Computed values

| formula | space group | system | functional | remark | surface energy per unit area [J/m2] |
|---|---|---|---|---|---|
| Zn4Si10O23F2(40-1) surface | C2 | - | DFT (r2SCAN) | - | 1.2 |
| famatinite-type Ga3AlAs4(211) surface | - | - | DFT (r2SCAN) | - | 0.9 |
| PZT 75/25(111) surface | Cm | - | DFT (r2SCAN) | - | 1.0 |
| MgAlNOF6 | Ima2 | (011) surface | r2SCAN+rVV10 | may be polar | 0.7 |
| mercury sulfide(010) surface | Pnma | - | r2SCAN+D4 | - | 0.2 |
| Fe4Pd3Au(110) surface | I4/mmm | - | DFT (r2SCAN) | - | 1.9 |
| SiNOF5 | P1 | (120) surface | r2SCAN+rVV10 | - | 0.2 |
| Ta2Nb6B(061) surface | Cmcm | - | DFT (r2SCAN) | - | 2.6 |
| Cu2Mg2CdTe4(10-12) surface | P-3m1 | - | r2SCAN+rVV10 | - | 0.4 |
| Sc5Ge3(10-10) surface | P63/mcm | - | DFT (r2SCAN) | - | 1.6 |
| K5InSe4 | Pbca | (210) surface | r2SCAN+rVV10 | - | 0.3 |
| MoCrC2(20-21) surface | P-6m2 | spin-paired calculation | DFT (r2SCAN) | - | 3.3 |